Computed values

DFT (PBEsol) run on IrCo2NiGa4 in R-3m finished: elastic stiffness c13 = 133.6 GPa, elastic stiffness c33 = 336.2 GPa, elastic stiffness c44 = 50.47 GPa, maximum spin magnetic moment on a single atom = 0.539 μ_B, Poisson's ratio (Voigt–Reuss–Hill average) = 0.358, longitudinal wave velocity of the polycrystalline aggregate = 5.069 km s⁻¹
DFT (PBEsol) run on ordered Hg0.125Zn0.875Se in Pm, Sb on the Se site (Sb_{Se}) (site 3 of 8), substituted fraction x = 1/16 (remark: doubtful) finished: total magnetization of the cell = 0.333 μ_B, maximum spin magnetic moment on a single atom = 0.067 μ_B
DFT (PBEsol) run on CrZn6 in I4/mmm, Al on the Zn site (Al_{Zn}) (site 1 of 2), substituted fraction x = 1/24 finished: density of states within about 0.4 eV of the Fermi energy = 0.424 states/eV per atom, spin polarization near E_F = -16.37 %, total magnetization of the cell = 0.795 μ_B, maximum spin magnetic moment on a single atom = 1.220 μ_B
BLYP run on Nb3WPt2Al6 in R3m (remark: doubtful: it includes the strain energy of another functional's geometry) finished: formation energy referenced to the R-3m phases of W2PtAl3 and Nb2PtAl3 = -17.64 meV/atom
r2SCAN meta-GGA run on Ru3Co in P-6m2, neutral Ru-site vacancy (V_{Ru}) (next to 12 Ru), 36-atom supercell finished: mean outward displacement of first-shell atoms from the defect site = -0.027 angstrom, largest host-atom relaxation distance = 0.059 angstrom
HSE06 hybrid DFT run on Pt2Pd8Bi in C2/m, (100) surface, 20.7 Å film finished: vacuum work function = 5.17 eV
HSE12s run on Tl2ZrF6 in P-3m1 finished: computed width of the largest electronic gap close to E_F = 6.026 eV, computed HOMO-LUMO gap = 6.026 eV
r2SCAN meta-GGA run on SnPo in F-43m finished: formation enthalpy = 0.13 eV atom⁻¹
MACE-MPA-0 (machine-learned potential) run on Co4CuAl5 in P4/mmm (remark: without LO-TO splitting) finished: ω_max(Γ) = 364 cm^-1
TM run on In2Al3P2As3(100) surface in C2, t_film = 9.1 Å finished: IP = 4.63 eV
HSE06 hybrid DFT run on Sc3Pd2AlGa3 in P-6 (remark: doubtful: the cell and its end members may not have kept one structure) finished: formation energy referenced to the P-6 phases of Sc3Pd2Ga4 and Sc3Pd2Al4 = 31.11 meV/atom
PET-OMat-S (machine-learned potential) run on NiPdSn8 in C222 finished: bulk modulus = 49 GPa
r2SCAN meta-GGA run on BeCdSn2P4 in I-4 finished: cell parameter a = 5.637 angstrom, lattice constant c = 11.35 angstrom, volumetric mass density = 4.446 g/cm³, mean nearest-neighbour distance = 2.335 angstrom, Sn–neighbour distance averaged over the 4 closest atoms = 2.526 angstrom
SevenNet-0+D3(BJ) (machine-learned potential) run on SiSbSe3 in R-3 finished: elastic stiffness c44 = 8.46 GPa, Poisson's ratio (Voigt–Reuss–Hill average) = 0.290
r2SCAN+D3(BJ) run on KCuH2 in I-42d finished: computed width of the largest electronic gap close to E_F = 2.647 eV, computed HOMO-LUMO gap = 2.647 eV
DFT (PBEsol) run on Au in Im-3m, Fe substituting for Au, 1 in 32 finished: density of states within about 0.4 eV of the Fermi energy = 0.347 states/eV per atom, spin polarization near E_F = -19.60 %, maximum spin magnetic moment on a single atom = 3.147 μ_B